Computed values

crystal & symmetry & case & functional & remark & top zone-centre optical mode [cm⁻¹] \\
\hline
Li2BaSiS4 & I-42m & - & DFT-r2SCAN & without LO-TO splitting & 510 \\
trigonal Ag$_2$SnF$_6$ & P$\bar{3}$1m & - & PET-MAD-S 1.6 (machine-learned potential) & without LO-TO splitting & 555 \\
trigonal Ca$_2$GeTe$_3$ & P$\bar{3}$m1 & - & DFT-r2SCAN & without LO-TO splitting & 224 \\
orthorhombic In$_4$P$_3$Sb & Amm2 & -0.75% equibiaxial strain in (100) & PET-MAD-S 1.6 (machine-learned potential) & without LO-TO splitting & 312 \\
tetragonal Sr$_2$TeF$_2$ & I4/mmm & - & PET-MAD-S 1.6 (machine-learned potential) & without LO-TO splitting & 298 \\
wurtz-stannite Cu$_2$CdSiSe$_4$ & - & +2.25% [100]/[001] shear strain & DFT-PBEsol & without LO-TO splitting & 406 \\
Au2Ga2SeTe3 & C2 & - & DFT-r2SCAN & without LO-TO splitting & 215 \\
orthorhombic In$_4$SbAs$_5$ & Imm2 & with the lattice vectors of In$_4$GaAs$_5$ & DFT-PBEsol & without LO-TO splitting & 244 \\
monoclinic GaPV$_2$O$_8$ & C2/m & - & DFT-r2SCAN & without LO-TO splitting & 932 \\
orthorhombic Rh$_2$CdZn$_3$ & Cmmm & - & DFT-PBEsol & without LO-TO splitting & 220 \\
orthorhombic LaCu & Cmcm & - & SevenNet-0 (machine-learned potential) & doubtful: it relaxed to a cell whose proportions differ from the given one's by over 8%; without LO-TO splitting & 103 \\
rhombohedral Hg$_5$S$_4$Te & R3m & - & DFT-PBEsol & without LO-TO splitting & 277 \\